Calculated properties

Q: What does LDA give for the alpha-cristobalite-like CO2(100) surface (P4_12_12) (6.1 Å thick film)?
A: The IP is 9.68 eV.

Task: estimate the GGA-PBE result for the L12 TiPt3(111) surface (Pm-3m) (11.3 Å thick film).
Answer: DOS within ~0.2 eV of EF 0.449 states/eV per atom

Task: estimate the PBE+D3(BJ) result for the ordered InP0.4As0.6(11-20) surface (R3m) (8.6 Å thick film).
Answer: IP 4.94 eV

Task: estimate the r2SCAN+rVV10 result for the Ca3S2Se(11-20) surface (P-6m2) (4.0 Å thick film).
Answer: electron affinity 2.29 eV

Q: What does GGA-PBEsol give for the rocksalt TiN(001) surface (8.5 Å thick film) (remark: doubtful: it includes the strain energy of another functional's geometry)?
A: The surface energy γ is 1.58 J/m².

Task: estimate the GGA-PBE result for the fluorite-type NiSi2(110) surface (17.3 Å thick film).
Answer: DOS within ~0.2 eV of EF 0.304 states/eV per atom

Task: estimate the GGA-PBE result for the (110) surface of Cu4OSe (P-43m) (13.2 Å film) (remark: doubtful: it includes the strain energy of another functional's geometry).
Answer: surface energy γ 0.20 J/m²

Task: estimate the PBE+D3(BJ) result for the Na2Au3(100) surface (Immm) (4.8 Å thick film).
Answer: DOS within ~0.2 eV of EF 0.553 states/eV per atom

Task: estimate the GLLB-SC result for ZrS3 (P2_1/m).
Answer: computed band gap 2.06 eV
When it is measured, the optical gap is 2.17 eV (monoclinic, single crystal, optical transmission).

Q: What does PBE+D3(BJ) give for alpha-SnO (P4/nmm)?
A: The unit-cell parameter a is 3.837 angstrom, the c is 4.758 angstrom, the ρ_calc is 6.386 g/cc, the average nearest-neighbor distance is 2.241 angstrom and the mean interlayer d-spacing is 4.758 angstrom.
In experiments on it, a = 3.8, c = 4.82 Å (B10 or B11 type) and the density is 6.446 g/cm³ (tetragonal).

Task: estimate the r²SCAN result for the rutile GeO2(100) surface (P4_2/mnm) (4.4 Å thick film).
Answer: surface energy γ 1.18 J/m²

Q: What does GGA-PBEsol give for Al substituting for Ge (4-fold site) in Ge3Si3N8 (Imm2) (1 in 6)?
A: The substitutional energy is -0.69 eV.

Task: estimate the GGA-PBE result for the ordered Hg0.5Zn0.5S0.75Se0.25(11-20) surface (P3m1) (4.1 Å thick film).
Answer: computed Eg (direct) 1.810 eV

Q: What does r²SCAN give for the NbFeSb(110) surface (F-43m) (10.4 Å thick film)?
A: The average nearest-neighbor distance is 2.471 angstrom, the film thickness (nucleus to nucleus) is 8.733 angstrom and the shortest interatomic contact is 2.362 angstrom.

Q: What does LDA give for NaCl-type CsBr?
A: The E_f is -2.20 eV atom⁻¹.
When CsBr (Pm-3m) is measured, the formation enthalpy is -395 kJ/mol, or -2.05 eV/atom (298 K).

Q: What does r²SCAN give for corundum-type Ga2O3?
A: The E_f is -2.07 eV atom⁻¹.
In the lab, Ga2O3 (β, monoclinic, C2/m) shows a formation enthalpy of -1089.1 kJ/mol.

Q: What does optB88-vdW give for a sheet of BiSbSeTe2 (P2/m) (1 layer)?
A: The electron affinity is 4.56 eV.

Task: estimate the r2SCAN+SOC result for Al substituting for Si in ZrSiC2 (R3m) (1 in 7) (remark: doubtful: it includes the strain energy of another functional's geometry).
Answer: substitutional energy 0.68 eV

Q: What does r²SCAN give for Ti substituting for W in W (Im-3m) (1 in 32)?
A: The substitutional energy is -0.76 eV.

Q: What does HSE06@PBE give for a neutral O vacancy in Bi2O2Se (I4/mmm) (25-atom cell)?
A: The computed maximum gap around the Fermi energy is 1.038 eV and the computed E_LUMO − E_HOMO is 1.038 eV.

Q: What does PBE+D3(BJ) give for a freestanding sheet of As2S3 (P2_1/c) (2 ML)?
A: The average nearest-neighbor distance is 2.288 angstrom, the thickness excluding van der Waals radii is 7.572 angstrom and the mean interlayer d-spacing is 4.733 angstrom.

Q: What does r2SCAN+D3(BJ) give for a substitutional I impurity at the Se site (I_{Se}) in 1T-SnSe2 (P-3m1) (1 in every 18 substituted) (remark: doubtful)?
A: The substitutional energy is 0.02 eV.

Q: What does r2SCAN+rVV10 give for ZrSiO4 (I41/amd)?
A: The computed band gap is 5.22 eV.
In the lab, it shows a band gap of 6.5 eV (body-centred tetragonal, approximate).

Task: estimate the GGA-PBEsol result for a thin film exposing the (110) face of MgSiN2 (~10 Å thick, indexed on the ordered crystal's axes, outermost Mg replaced by Ge).
Answer: IP 5.47 eV